First-principles data

Sc7Cl12 [R-3, No. 148] by BLYP → mean density of states in a window of roughly ±0.4 eV centred on EF 0.767 states/eV per atom